DFT results

crystal	symmetry	method	remark	mixing enthalpy with respect to Cc GaAlSSe2 and Cc GaAlSTe2 [meV per atom]
GaAlSTeSe	P1	B3LYP	doubtful: it includes the strain energy of another functional's geometry	8.971
ordered GaAlSTe0.5Se1.5	P1, No. 1	HSE06	doubtful: it includes the strain energy of another functional's geometry	4.056